{"compound": "reaction Mo(PhMe)2* → Mo(cyclo[C(CH2)CHCHCHCHCH])(PhMe)* + H* on Mo(110)", "method": "harmonic transition-state theory on rev-vdW-DF2", "remark": "this method missed its lab check on barriers", "log10 of the forward rate constant in s⁻¹ at 200 °C": 9.7, "log10 of the forward rate constant in s⁻¹ at 300 °C": 10.3, "log10 of the forward rate constant in s⁻¹ at 400 °C": 10.8, "lg(k_rev/s⁻¹) at 300 °C, site-normalised, unit coverages": -21.1, "reactive sticking coefficient at 300 °C (log10)": 0.0}
{"compound": "*CH3C(CH)O + *O → *CH3C(C)O + *OH on Ru(10-15)", "method": "harmonic transition-state theory on r2SCAN+rVV10//rev-vdW-DF2", "remark": "the same calculation in rev-vdW-DF2 missed its lab check on barriers", "log10 of the forward rate constant in site⁻¹ s⁻¹ at 200 °C and unit coverages": -0.2, "log10 of the forward rate constant in site⁻¹ s⁻¹ at 300 °C and unit coverages": 2.2, "log10 of the forward rate constant in site⁻¹ s⁻¹ at 400 °C and unit coverages": 3.8, "lg(k_rev/s⁻¹) at 300 °C, site-normalised, unit coverages": -2.5}